First-principles data

Compound; Symmetry; Case; Functional; Remark; Result
SnAuCu; I4/mmm, no. 139; biaxially strained by +0.5% in the (001) plane; PET-OMAD-S (machine-learned potential); without LO-TO splitting; highest Γ-point phonon frequency 179 cm-1
Ag2Au; Immm, no. 71; -; TM; -; calculated band gap 0.00 eV